Calculated properties

## wurtzite AlN, (S_{N}–Ca_{Al}) defect complex, charge 0, atom: Al with 3 N at 1.85 to 1.87 Å and 1 S at 2.18 Å, 2.2 Å from the defect
HSE06 ΔSCF on r2SCAN geometries results
remark: such values missed their lab check, which had only other elements
core-level Al 2p binding-energy shift (relative to the perfect crystal): 0.28 eV

## water-solvated [Te(C4H4O6)(OH)2(H2O)2] complex, octahedral, singlet, ligand bound by 1 alcohol O and 1 carboxyl O, protonated at alcohol O and carboxyl O; ligand, in any protonation state: L-tartrate
B3LYP-D4/C-PCM with 12 explicit outer waters results
mean bond length from Te to the ligand's alcohol O: 1.996 Å
mean bond length from Te to the ligand's carboxyl O: 2.337 Å
mean bond length from Te to hydroxide: 1.996 Å
mean bond length from Te to water: 2.704 Å
number of hydrogen bonds donated to the outer waters: 6
number of hydrogen bonds accepted from the outer waters: 5

## luzonite Ga3AlAs4 [P-43m], Ge on As's site, an ordered alloy
DD-RSH-CAM results
distance from the Ge atom to its nearest neighbour, Ga (charge 0): 2.43 Å
displacement of the Ge atom from the lattice site (charge 0): 0.07 Å

## bulkward diffusion of O at C54-phase TiSi2(131) (Si/Ti termination), axes a < b < c, the most weakly bound atom of an adsorbed layer of 5.4 O atoms/nm² (4 per cell), with the others left on the surface, from its most stable site on the surface to that up to 2.15 Å deep
r2SCAN+rVV10 + harmonic transition-state theory on rescaled rev-vdW-DF2 geometries and vibrations results
remark: not checked against measurements; a lower route may have been missed; the saddle leads to a state with another adatom moved
log10 of the rate constant in s⁻¹ (200 °C): -8.3
log10 of the rate constant in s⁻¹ (300 °C): -4.6
log10 of the rate constant in s⁻¹ (400 °C): -2.0

## H abstraction, Mo((CH3)3CN)2(N(CH3)2)2(ads) → Mo((CH3)3CN)2(CH3NCH2)(N(CH3)2)(ads) + H(ads), on Mo(321) with 7.8 O atoms/nm² preadsorbed, 1.67 nm² cell
rev-vdW-DF2 results
remark: this method missed its lab check on clean surfaces' barriers; the layer rearranges into a higher form than its reference, and a lower one may exist; it may split as it lands
activation barrier from the adsorbed reactant: 0.82 eV

## cubic Y2O3 [Ia-3], Ca on Y's site next to N on O's site, charge -1, spin 1/2, on the Y site with 6 O at a mean 2.28 Å, about C1 symmetry, nucleus: Y with 1 N at 2.27 Å and 5 O at 2.27 to 2.33 Å, 2.27 Å from the atom with the most spin
PBEsol on HSE06 geometries results
net spin on the atom (in its Voronoi cell): -0.006 electrons

## single Hf atom adsorbed on Pd(100)
DFT (PBEsol) results
distance to the nearest Pd atom (at the easiest hop's saddle): 2.29 Å
height above the clean surface's outermost atom (at the easiest hop's saddle): 1.58 Å
Bader charge (at the easiest hop's saddle): 1.31 e
magnitude of its Hirshfeld spin moment (at the easiest hop's saddle): 0.00 μB

## oxidative attack of H2O2 on the In–As bond of the In(OH)2(H2O)–AsH2 cluster model of InAs in water, 2 further explicit waters, etchant at 1 mol/L, multistep oxidation
ωB97M-V/C-PCM//B3LYP-D4 results
remark: this method missed its lab check; probably too high, as this functional overestimates saddles with a long O-O bond; the metal has fewer neighbors than in many solids, so may react far more easily than its film; the metal may hold too few waters; ωB97M-V's barriers on metals are below measured ones
Gibbs energy barrier at 25 °C (largest rise from the reactants or any minimum reached first): 121.8 kJ/mol
log10 of the Eyring rate per bond in s⁻¹ (25 °C, 1 mol/L of etchant): -8.6

## a-InGaO (In:Ga = 1:1), O atom (neighbours Ga at 1.85 Å (which has 4 O), Ga at 1.88 Å (5 O), In at 2.21 Å (5 O); 3.9 Å from the defect) at an O vacancy (charge +2; the missing O was bonded to 2 In and 1 Ga; nearest metals In at 2.1 Å, In at 2.7 Å, Ga at 3.0 Å, Ga at 3.0 Å and Ga at 3.2 Å)
r2SCAN with half a core hole results
remark: such values missed their lab check; a learned potential made the glass; includes a lasting rearrangement of the glass
shift of the onset of the O K-edge absorption (relative to the same atom without the defect): 0.22 eV
shift of the centroid of the O K-edge absorption (relative to the same atom without the defect): 0.40 eV

## thermal ALD of Al3Ti on Al-terminated Al3Ti(110) from TiBr4, then Al(CH3)2Cl, then H2, doses: 10 Pa for 2 s then 100 Pa for 10 s then 100 Pa for 10 s, with 5 s purges
a mean-field microkinetic model on optB88-vdW//rev-vdW-DF2 (worse than guessing on published processes) results
remark: this model missed its lab check; saturation is unsure, as dense layers rebuild the surface; growth, with solid C favoured; the co-reactant alone keeps depositing its own metal
net Ti growth per cycle (400 °C): 0.54 atoms/nm²

## Si–O bond cleavage in SiH(OH)2–OSiH3 (hydrogen silsesquioxane cluster model) by HF with H3O⁺ in aqueous solution, 3 further explicit waters, etchant at 1 mol/L, its parts already together, associative path
ωB97M-V/C-PCM//B3LYP-D4 results
remark: this method missed its lab check
Gibbs energy of the reactant complex relative to the separated reactants (25 °C): 24.8 kJ/mol

## single Cd adatom on a free-standing pristine GaS monolayer, where it lands, in a periodic sheet of 64 atoms
r2SCAN+rVV10 results
highest filled level relative to the vacuum (on the atom's side): -5.64 eV
lowest empty level relative to the vacuum (on the atom's side): -3.74 eV

## amorphous SiO2 with 4.1 OH per nm², band of the bend of CH bonded to two C and Hf (the 6th highest in wavenumber of 6 such; 3 modes per cell) at the reacting site before the step O-H* + (O)2Hf(C5H5)(NMe2)* → (O)3Hf(C5H5)* + HNMe2 (earlier: HfCp(NMe2)3 binds at O-H and loses NMe2 as HNMe2, then the grafted group loses NMe2 as HNMe2 to another O-H), 1.5 nm² cell
rev-vdW-DF2 results
remark: not checked against measurements; one small patch, and a learned potential made the glass
infrared intensity (per cell, field normal to the surface): 120 km/mol

## the reaction Al(Cp)* → Al* + (Cp)* on Al-terminated NiAl(100)
harmonic transition-state theory on optB88-vdW//rev-vdW-DF2 results
remark: the same calculation in rev-vdW-DF2 missed its lab check on barriers; the barrier may be far too high, as the path may not begin at the reactant's lowest pose
log10 of the backward rate constant in s⁻¹ (300 °C, per site at unit coverages): -0.5
log10 of the reaction probability per collision from the gas (300 °C): 0.0

## oxygen diffusion in bulk body-centered cubic tungsten
DFT (PBEsol) results
remark: the same calculation in r2SCAN missed its lab check
migration barrier of the interstitial O: 0.20 eV

## added Sb atom in a-La2O3, mean over cells' lowest sites
DD-PBE0 on r2SCAN geometries results
remark: not checked against measurements; a learned potential made the glass; this method may prefer other sites
transition level above valence band (+3/+1): 3.29 eV
transition level above valence band (+1/-1): 3.32 eV

## gaseous Ta(SH)5, name: pentakis(sulfanyl)tantalum
G0W0@ωB97X-D3(BJ)//ωB97X-D3(BJ) results
remark: not checked against measurements
binding energy of occupied level 13 (counted from the highest, with levels of like energy grouped): 22.1 eV
binding energy of occupied level 14 (counted from the highest, with levels of like energy grouped): 22.5 eV
binding energy of occupied level 15 (counted from the highest, with levels of like energy grouped): 23.1 eV

## amorphous multicomponent oxide with In, Ga and Zn cations in a mole ratio of 4:1:1, In atom (bonded to 6 O; to 7 O without the defect; 2.30 Å from the defect) at an O vacancy (charge +2; the missing O was bonded to 2 In and 1 Ga; nearest metals Ga at 2.2 Å, In at 2.3 Å, In at 2.4 Å, Zn at 3.0 Å and In at 3.0 Å)
DFT (r2SCAN) results
remark: not checked against measurements; a learned potential made the glass; includes a lasting rearrangement of the glass; without the cell's charged background, about 0.2 eV higher per unit of positive charge; with the core hole its sign may differ
initial-state In 1s binding-energy shift (relative to its element's mean in the defect-free film): 0.05 eV
initial-state In 1s binding-energy shift (relative to the same atom without the defect): 0.01 eV

## equilibrium [Ga(C10H12N2O8)]⁻(aq) + H2O ⇌ [Ga(C10H12N2O8)(OH)]²⁻(aq) + H⁺(aq), ligand, in any protonation state: ethylenediaminetetraacetate
PBE0-D3(BJ)/SMD//B3LYP-D4 with 12 explicit outer waters results
remark: the same calculation in ωB97M-V/SMD missed its lab check; the method's mean absolute error on like measurements is 2.2 log units; a structure keeps a stray imaginary mode
pKa at 25 °C: 5.1

## a-InGaZnO4 (cooling rate 270 K/ps), O atom (bonded to 2 In and 2 Ga; 2.87 Å from the defect) at an O vacancy with one H 4.0 Å away (charge +1; as H on metal; the missing O was bonded to 1 In and 2 Zn; the metals nearest to the vacant site are Zn at 1.8 Å, In at 2.2 Å, Zn at 2.3 Å, In at 2.8 Å and Ga at 3.1 Å)
HSE06 on r2SCAN geometries results
remark: such values missed their lab check; a learned potential made the glass; includes a lasting rearrangement of the glass
quadrupole coupling C_Q of ¹⁷O: 3.81 MHz

## the aqueous cleavage of the Ge-O bond of GeF3-OSiH3 (a cluster model of SiGe's oxide) by acid hydrolysis with H3O⁺, 3 further explicit waters, etchant at 1 mol/L, associative path
PBE0-D3(BJ)/SMD//B3LYP-D4 results
remark: this method missed its lab check
Gibbs energy of the fifth transition state relative to the separated reactants (Ge-O breaks, 25 °C): 48.7 kJ/mol
Gibbs energy of the product complex relative to the separated reactants (25 °C): 4.9 kJ/mol

## H-terminated Ge(110) except at the reaction site, reaction F* + H* → HF(g) (recombinative desorption) at two top atoms that face each other across a trough (Ge-F and Ge-H), 1.36 nm² cell
rev-vdW-DF2//r2SCAN+rVV10 results
remark: r2SCAN+rVV10 missed its lab check on barriers; no saddle was found
activation barrier: 1.85 eV

## RuCp2 adsorbed on bare monoclinic ZrO2(001), coverage 0.93 per nm², intact
r2SCAN+rVV10 results
remark: not checked against measurements; the surface is metastable, as it has a lower form; a bond of the surface opens
adsorption energy (negative if bound): -1.29 eV

## *IrO3 → *IrO2 + *O over Ir(100)
optB88-vdW//rev-vdW-DF2 results
remark: the same calculation in rev-vdW-DF2 missed its lab check; no saddle, as the path falls straight to the products
energy of the proposed path's top above the adsorbed reactant: 0.04 eV